formula & symmetry & case & theory & remark & result \\
\hline
In4N3As & P3m1 & (11-20) surface, 9.2 Å film & PBEsol & - & surface energy 0.71 J/m² \\
Ta$_{3}$Ru & #223 & Fe replacing Ru (Fe$_{\mathrm{Ru}}$), substituted fraction x = 1/8 & r2SCAN & - & substitution energy 1.51 eV \\
Si$_{11}$C & #156 & As replacing Si (As$_{\mathrm{Si}}$) (site 4 of 11), As doping level: 2.27% & BEEF-vdW & - & density of states within about 0.4 eV of the Fermi level 0.106 states/eV per atom \\
Sc2SbBi & Pbcm & Ge substituting for Bi, 1 in 8 & r2SCAN+SOC & - & density of states within about 0.4 eV of the Fermi level 0.223 states/eV per atom \\
KYIn$_{2}$Cl$_{6}$ & #146 & Sr replacing Y (Sr$_{\mathrm{Y}}$), substituted fraction x = 1/4 & HSE06 & - & calculated widest gap near the Fermi level 2.644 eV; calculated gap between filled and empty levels 1.057 eV; net spin moment of the cell 1 μB; largest spin moment on one atom 0.370 μB \\
cubic perovskite CsCdF3 & Pm-3m & Al substituting for Cd, 1 in 7 & r2SCAN & - & lattice constant a 4.465 Å; mean distance from the doped site to its 6 nearest neighbours 1.846 Å; change in volume per atom -1.502 % \\
Sc$_{3}$ZnO & #221 & neutral Ar interstitial (Ar$_{\mathrm{i}}$), 40-atom supercell, elemental reference states & r2SCAN & - & formation energy 6.50 eV \\
W$_{2}$TiSiC$_{4}$ & #156 & N replacing C (N$_{\mathrm{C}}$) (next to 4 W), substituted fraction x = 1/16 & PBEsol+DMFT & - & largest lasting moment of a d shell in the paramagnet 0.070 μB; largest instantaneous moment of a d shell 1.482 μB \\
PtCuAl$_{4}$ & #12 & neutral Al monovacancy (V$_{\mathrm{Al}}$) (next to 1 Cu and 3 Pt), 36-atom supercell, elemental reference states & r2SCAN & doubtful & formation energy 2.37 eV \\
Ni$_{6}$CuAl$_{5}$ & #71 & - & vdW-DF-cx & - & density of states within about 0.4 eV of the Fermi level 0.497 states/eV per atom \\
Y$_{2}$ScGa$_{6}$ & #191 & (10$\bar{1}$0) facet, 6.3 Å thick film & PBEsol & - & surface energy 1.31 J/m² \\
NbIrIn & #189 & - & PET-OMat-S (machine-learned potential) & - & volume 17.6 Å³ per atom \\
CeSi$_{2}$ & #141 & - & HSE06 & - & density of states within about 0.4 eV of the Fermi level 0.982 states/eV per atom \\
Mg$_{2}$Cd$_{3}$Te$_{5}$ & #119 & (100) facet, 9.2 Å thick film & HLE17 & - & electron affinity 4.42 eV \\
Li$_{2}$O & #62 & Re replacing Li (Re$_{\mathrm{Li}}$) (3-fold site), Re doping level: 12.5% & MN15 & doubtful: the moment doesn't fit the electron count, so bands are partly filled on this k-mesh & calculated gap between filled and empty levels 0.000 eV; net spin moment of the cell 0.667 μB; largest spin moment on one atom 0.856 μB \\
RuCo$_{4}$Si$_{5}$ & #123 & (110) facet, 8.0 Å thick film & HSE06 & doubtful: it includes the strain energy of another functional's geometry & surface energy 1.09 J/m² \\
Cr$_{4}$AlTe$_{8}$ & #216 & - & MACE-MPA-0 (machine-learned potential) & - & longitudinal speed of sound in a polycrystal 3.170 km/s; transverse speed of sound in a polycrystal 1.716 km/s; elastic Debye temperature 187.6 K \\
HfZrIr4 & F-43m & - & HSE06 & - & calculated band gap 0.00 eV \\
RuNiCu & Imm2 & (010) surface, 3.6 Å film & PBEsol & - & calculated band gap 0.00 eV \\
CeCr$_{2}$CSi$_{2}$ & #123 & neutral Ce monovacancy (V$_{\mathrm{Ce}}$), 24-atom supercell, elemental reference states & PBEsol & - & formation energy 4.86 eV \\
Ca$_{2}$IrInN & #123 & C replacing N (C$_{\mathrm{N}}$), substituted fraction x = 1/6 & SevenNet-0 (machine-learned potential) & - & substitution energy 0.94 eV \\
Co$_{3}$Zn & #187 & (11$\bar{2}$0) facet, 5.0 Å thick film & HSE06 & - & calculated band gap 0.00 eV \\
Ni$_{7}$Cu$_{2}$ & #189 & - & PBEsol & - & lattice constant a 6.766 Å; lattice constant c 2.419 Å; density 9.314 g/cm³; mean distance to the nearest neighbour 2.382 Å; shortest distance between two atoms 2.362 Å \\
YNb2Pd9 & P4/mmm & W substituting for Nb, 1 in 8 & HSE06 & - & substitution energy 2.50 eV \\